First-principles data

- sodium rhenium bromide Na₂ReBr₆ [No. 162]: hybrid DFT (HSE06) calculated minimum direct energy gap 2.83 eV
- wolframite InTaO₄ [No. 13]: hybrid DFT (HSE06) n-type Fermi surface complexity factor Nv*K* from HSE06 2.3, effective mass m* of electrons along the axis of smallest mass from the HSE06 hybrid functional 0.70 m_0, largest principal electron effective mass (HSE06) 2.37 m_0, smallest HSE06 direct gap between the first and second conduction bands near the band edge 0.13 eV, assured HSE06 conduction-band complexity factor 2.3, assured HSE06 electron DOS effective mass 1.88 m_0
- La₃₆Mo₅SeO₇₂ [No. 2]: DFT (r2SCAN) ΔHf -3.38 eV per atom
- Nb-In-Al compound Nb₆InAl [No. 200]: DFT (r2SCAN) shear modulus G 37 GPa, Young's modulus (Y) 104 GPa
- V3W3Si2 [R32]: DFT (r2SCAN) shear modulus G 153 GPa, Young's modulus (Y) 384 GPa
- yttrium zirconium nitride YZr₃N₄ [No. 65]: DFT (r2SCAN) density 6.91 g/cm^3, formation energy with respect to competing phases 22 meV atom⁻¹, cohesive energy 6.98 eV per atom, DOS(EF) 0.29 per eV per atom
- TaV [P63/mmc]: DFT (r2SCAN) density 12.22 g/cm^3, formation energy with respect to competing phases 22 meV atom⁻¹, cohesive energy 6.35 eV per atom, DOS(EF) 0.64 per eV per atom
- La₆BO₆N₃ [No. 63]: DFT (r2SCAN) compression modulus 136 GPa
- Nb₅Ge₃C [No. 193]: DFT (r2SCAN) net magnetic moment μ 0.00 Bohr magnetons per atom
- W31Ag [Fm-3m], (311) surface: DFT (r2SCAN) surface energy σ 3.78 J/m2
- lithium barium arsenide Li₂BaAs [No. 129]: r2SCAN+rVV10 density 3.48 g/cm^3, formation energy with respect to competing phases 55 meV atom⁻¹, cohesive energy 2.97 eV per atom, DOS(EF) 0.23 per eV per atom
- KFeH4P4O14 [P-1]: hybrid DFT (HSE06) calculated minimum direct energy gap 4.42 eV